Calculated properties

HSE06-D3(BJ)//r²SCAN+rVV10 with a CCSD(T) cluster correction predicts that the etch step (*O)3SiF + HF(g) + iPrOH(g) → (*O)2SiF2 + *OH + CH3(CH(CH3)(OH))(g) (HF breaking the Si-O back bond, with iPrOH as the proton's relay) on SiO<sub>2</sub>(101) surface in the α-cristobalite phase with a silanol number of 4.9 OH/nm² (single silanols) (1.63 nm² slab model) (remark: not checked against measurements) has a co-adsorption energy of both molecules before reaction (negative if bound) of -1.31 eV, a reaction energy (from the separated reactants to the separated products) of 0.20 eV and a reaction energy (from the separated reactants to the adsorbed products, before desorption) of -0.51 eV.